Calculated properties

Crystal; Symmetry; Case; Theory; Remark; Result
hafnon (hafnium silicate); -; Hf-site La (La_Hf), q = 0, S = 1/2, approximately C1 symmetry; DD-PBE0 on HSE06 geometries; the defect's images may have set the spin's place; "summed spin population Σρ(Hf) -0.02 electrons; summed spin population Σρ(La) 0.00 electrons; summed spin population Σρ(O) 1.03 electrons; summed spin population Σρ(Si) -0.01 electrons"
monoclinic hafnium oxide; -; S-Sc pair (S_O–Sc_Hf), charge state 0, total spin 1/2, O site with CN = 3 (avg. O–Hf 2.08 Å), point group ≈ C1; DD-PBE0 on HSE06 geometries; this charge is never the stable one; "summed spin population Σρ(Hf) 0.02 electrons; summed spin population Σρ(O) 0.43 electrons; summed spin population Σρ(S) 0.54 electrons; summed spin population Σρ(Sc) 0.02 electrons"
ordered Hf₀.₅Zr₀.₅O₂; Pc, no. 7; Mg-Ti pair (Mg_Hf–Ti_Hf), spin-1/2 center of approximate C1 symmetry in the -1 charge state, polar o-phase, Hf and Zr ordered on alternate (001) planes; DD-PBE0 on HSE06 geometries; this charge is never the stable one; "summed spin population Σρ(Hf) -0.01 electrons; summed spin population Σρ(Mg) 0.00 electrons; summed spin population Σρ(O) 1.03 electrons; summed spin population Σρ(Ti) 0.00 electrons; summed spin population Σρ(Zr) -0.02 electrons"
bixbyite indium oxide; Ia3̄, no. 206; Hf-Zn pair (Hf_In–Zn_In), +1 charge state, spin-1/2, at In sites with 6 and 6 O neighbors at average distances of 2.19 and 2.19 Å respectively, near-C1 symmetry; hybrid DFT (HSE06); a lower, rearranged state exists; "summed spin population Σρ(Hf) 0.00 electrons; summed spin population Σρ(In) -0.03 electrons; summed spin population Σρ(O) 1.01 electrons; summed spin population Σρ(Zn) 0.01 electrons"